Computed values

In3Se4 (Fd-3m)
functional: DFT (r2SCAN)
calculated electronic band gap: 0.00 eV
experiment: In3Se4 (phase not stated): optical gap 0.55 eV (approximate, self-doped n-type)

In4AuIrSr2 (Amm2), neutral In_Au defect, 32-atom cell
functional: DFT (r2SCAN)
near-Fermi-level density of states (DOS, window half-width ≈ 0.4 eV): 0.432 states/eV per atom